monoclinic B2Al8P2Sb7As (Pm) by LDA (remark: doubtful: it includes the strain energy of another functional's geometry) → energy relative to the composition-weighted average of BAl4PSb4 and BAl4PAs4 in their R3m forms -6.186 meV atom⁻¹
monoclinic B2Al8P2SbAs7 (Pm) by GGA-PBEsol → energy relative to the composition-weighted average of BAl4PSb4 and BAl4PAs4 in their R3m forms 26.41 meV atom⁻¹